DFT results

When CsK4CuO2Se in P4/mmm (+1.5% uniaxial strain along [001]) is calculated with MACE-MPA-0 (machine-learned potential), the volume is 30 Å3/atom. We ran MACE-MPA-0 (machine-learned potential) on BaCd3O4 in Cmmm and found that its volume is 19 Å3/atom. We ran r2SCAN on Pt6Zn2N in Fm-3m and found that its volume is 14 Å3/atom. We ran PBEsol on SrHOCl in P63mc and found that its volume is 18 Å3/atom. When AlGa3Se2S2 in Pm is calculated with SCAN+rVV10, the volume is 23 Å3/atom. We ran PET-MAD-S 1.6 (machine-learned potential) on TiSiSb in P4/nmm and found that its volume is 18 Å3/atom. When CaCP2 in R-3m is calculated with MS2, the volume is 27 Å3/atom. We ran rVV10 on SnZnSe2 in P63mc and found that its volume is 28 Å3/atom. When Li2BaCaSbAs in C2/m is calculated with PBEsol (remark: doubtful: it relaxed to a cell whose proportions differ from the given one's by over 8%), the volume is 25 Å3/atom. We ran PBEsol on SnIn2GeN4 in I-42m and found that its volume is 15 Å3/atom. We ran PBEsol on Mg3Rh4Al in P4/mmm and found that its volume is 14 Å3/atom. We ran MACE-MPA-0 (machine-learned potential) on IrB in P-6m2 and found that its volume is 11 Å3/atom.